Relaxed structures from a DFT study of the gas-phase protolysis Ti(N(CH3)2)2Cl2 + N2H4 → Ti(N(CH3)2)(NH2NH)Cl2 + HN(CH3)2

They can include metastable forms and fragments. Learned potentials proposed many of the starting structures.

A free molecule (2 C, 2 Cl, 9 H, 3 N and 1 Ti atoms, singlet), relaxed in ωB97X-D3(BJ):
17
pbc="F F F"
Ti 0.191 -0.479 -0.903
C 1.696 1.202 0.447
H 2.361 0.917 1.281
H 2.196 0.872 -0.484
H 1.617 2.302 0.391
N 0.386 0.584 0.581
C -0.347 0.954 1.764
H 0.207 0.674 2.679
H -0.527 2.044 1.795
H -1.319 0.443 1.78
Cl 1.774 -2.083 -0.838
Cl 0.201 0.843 -2.728
N -1.499 -1.067 -0.402
H -2.349 -1.185 0.129
N -1.361 -1.769 -1.605
H -1.964 -1.475 -2.364
H -1.263 -2.775 -1.524

The products' complex (4 C, 2 Cl, 16 H, 4 N and 1 Ti atoms, singlet), relaxed in ωB97X-D3(BJ):
27
pbc="F F F"
Ti -0.237 0.099 0.188
C 2.276 2.166 0.464
H 2.99 2.878 0.014
H 2.814 1.501 1.152
H 1.517 2.719 1.031
N 1.614 1.35 -0.566
C 2.592 0.613 -1.372
H 3.013 -0.203 -0.766
H 2.095 0.202 -2.263
H 3.419 1.262 -1.711
C -1.822 -1.731 2.02
H -2.326 -2.666 1.707
H -0.829 -1.977 2.412
H -2.423 -1.288 2.836
N -1.718 -0.807 0.904
C -3.031 -0.49 0.359
H -2.962 0.244 -0.454
H -3.68 -0.05 1.138
H -3.528 -1.403 -0.025
Cl -1.121 2.224 0.347
Cl 1.314 -0.742 1.681
N -0.509 -0.237 -1.71
H -1.39 -0.47 -2.152
H 1.085 1.968 -1.174
N 0.172 -1.381 -1.243
H 1.056 -1.559 -1.7
H -0.377 -2.222 -1.115

The reactants' complex (4 C, 2 Cl, 16 H, 4 N and 1 Ti atoms, singlet), relaxed in ωB97X-D3(BJ):
27
pbc="F F F"
Ti -0.622 0.345 -0.004
C 1.938 0.453 -1.376
H 2.493 -0.356 -1.884
H 2.665 1.203 -1.013
H 1.284 0.927 -2.123
N 1.147 -0.073 -0.281
C 1.901 -0.785 0.735
H 2.663 -0.128 1.192
H 1.229 -1.136 1.532
H 2.415 -1.664 0.303
C -0.86 -2.627 -0.468
H -1.351 -3.029 -1.374
H 0.216 -2.543 -0.671
H -1.011 -3.36 0.347
N -1.408 -1.336 -0.116
C -2.837 -1.372 0.136
H -3.217 -0.368 0.381
H -3.071 -2.034 0.99
H -3.386 -1.728 -0.755
Cl -1.745 1.295 -1.776
Cl -1.087 0.737 2.223
N 1.097 2.86 1.062
H 0.903 2.283 1.876
H 1.074 3.83 1.363
N 0.04 2.603 0.139
H 0.341 2.88 -0.789
H -0.81 3.122 0.351
